MgGeP2 (space group I-42d) | r²SCAN+rVV10 with independent particles and HSE06's gap, where absorption reaches 1 per μm (remark: 0.75 eV above the gap) | photon energy at α = 1 × 10⁴ cm⁻¹ 2.82 eV
CuPt-type GaInP2, gap: HSE06, wavelength: 589, thickness: 500 | r²SCAN with independent particles and HSE06's gap, where absorption reaches 1 per μm | photon energy at α = 1 × 10⁴ cm⁻¹ 1.65 eV
TiMnLiO4 (space group C2/c) | r²SCAN+U with independent particles and r²SCAN+U's gap, where absorption reaches 1 per μm (remark: by direct transitions alone, 0.23 eV above the indirect gap) | photon energy at α = 1 × 10⁴ cm⁻¹ 1.88 eV
α-MoMnO4 | r²SCAN+U with independent particles and r²SCAN+U's gap, where absorption reaches 1 per μm | photon energy at α = 1 × 10⁴ cm⁻¹ 2.80 eV